First-principles data

C15 HfZn2 (Fd-3m) was studied in DFT-r2SCAN, where its average net Bader charge per Hf atom equals 1.07 e and its average net Bader charge per Zn atom equals -0.53 e.
PtAlCrO6 (P4_2nm) was studied in DFT-r2SCAN, where its average net Bader charge per Pt atom equals 1.84 e, its average net Bader charge per Al atom equals 2.60 e, its average net Bader charge per Cr atom equals 2.14 e and its average net Bader charge per O atom equals -1.10 e.
Within DFT-r2SCAN, Ni3Si2 (Fdd2) is found to have an average net Bader charge per Ni atom of -0.30 e and an average net Bader charge per Si atom of 0.46 e.
Within r2SCAN+U, Cs2PuCl5 (Pnma) is found to have an average net Bader charge per Cs atom of 0.89 e, an average net Bader charge per Pu atom of 2.04 e and an average net Bader charge per Cl atom of -0.76 e.
Within r2SCAN+rVV10, C4H5ErN2O7S (P2_1/c) is found to have an average net Bader charge per Er atom of 2.32 e, an average net Bader charge per C atom of 0.93 e, an average net Bader charge per O atom of -1.37 e, an average net Bader charge per N atom of -1.33 e, an average net Bader charge per H atom of 0.42 e and an average net Bader charge per S atom of 4.09 e.
Within r2SCAN+U, Ba2CaV2Si4O14 (P1) is found to have an average net Bader charge per Ba atom of 1.66 e, an average net Bader charge per Ca atom of 1.61 e, an average net Bader charge per V atom of 1.90 e, an average net Bader charge per Si atom of 3.32 e and an average net Bader charge per O atom of -1.57 e.
Cs2GaF5 (P4/mmm) was studied in DFT-r2SCAN, where its average net Bader charge per Cs atom equals 0.93 e, its average net Bader charge per Ga atom equals 2.18 e and its average net Bader charge per F atom equals -0.81 e.
K2TcOCl5 (Pnma) was studied in r2SCAN+rVV10, where its average net Bader charge per K atom equals 0.87 e, its average net Bader charge per Tc atom equals 1.91 e, its average net Bader charge per O atom equals -0.60 e and its average net Bader charge per Cl atom equals -0.61 e.